DFT results

Calculations on single-atom Rh on monolayer h-BN with r2SCAN+rVV10 yield a nearest-neighbor N distance at the saddle point of the minimum-barrier hop of 2.11 angstrom, a height above the topmost atom of the clean surface at the saddle point of the lowest-barrier hop of 2.06 angstrom, a Bader charge at the transition state of the lowest-barrier hop of 0.11 e and an adatom spin moment magnitude (Hirshfeld) at the lowest-barrier hopping saddle point of 0.95 μ_B.